First-principles data

- orthorhombic HfTaW in Imma, No. 74: HSE lowest optical phonon at the zone centre (negative if imaginary) 107.5 cm⁻¹
- InAl5GaP4Sb3 in Cm: GGA-PBEsol calculated band gap 0.30 eV
- SiGe in P63mc, +1% biaxial strain in the (10-10) plane, other dimensions held: r²SCAN energy relative to the unstrained cell 2.805 meV/atom, mean in-plane stress, positive in tension 2.066 GPa
- rhombohedral SnBi$_2$Se$_2$Te$_2$ in R3m, No. 160: GFN1-xTB (tight binding) lowest optical phonon at the zone centre (negative if imaginary) 29.91 cm⁻¹
- tetragonal MnOsAl in P4/nmm, No. 129: PET-OMat-S (machine-learned potential) (remark: without LO-TO splitting) highest zone-center phonon frequency 362 cm-1
- tetragonal Ir$_2$CuZn in P4mm, No. 99, -0.75% uniaxial strain along [100]: r2SCAN+rVV10 density of states within about 0.2 eV of the Fermi level 0.656 states/eV per atom, mean Fermi velocity 3.862 10⁵ m/s, energy relative to the unstrained cell 0.680 meV/atom, uniaxial stress, positive in tension -2.217 GPa
- In2Ga2AlP5 in Imm2: r²SCAN density 4.092 g/cm³, mean distance to the nearest neighbour 2.401 Å, lattice constant a 3.977 Å, lattice constant b 19.91 Å, lattice constant c 5.646 Å, mean distance from Ga to its 4 nearest neighbours 2.382 Å
- cubic Li$_6$NO$_5$I in F$\bar{4}$3m, No. 216: AFQMC cohesive energy 3.794 eV/atom
- BaSrMg2Zn4Ge4 in C2/m: r²SCAN density 5.335 g/cm³, mean distance to the nearest neighbour 2.696 Å, lattice constant a 17.64 Å, lattice constant b 4.315 Å, lattice constant c 7.428 Å, β of the conventional cell 114.7 °
- monoclinic Ba$_6$Se$_3$Te$_2$S in C2/m, No. 12: MS2 (remark: doubtful: it includes the strain energy of another functional's geometry) formation energy -2.10 eV/atom
- tetragonal VNb$_2$Rh$_3$ in P4/mmm, No. 123: SevenNet-l3i5 (machine-learned potential) volume 15.3 Å³/atom
- rhombohedral In$_3$GaSe$_4$ in R3m, No. 160: r2SCAN+D3(BJ)-ATM hole mass (harmonic mean over directions) 0.246 m_e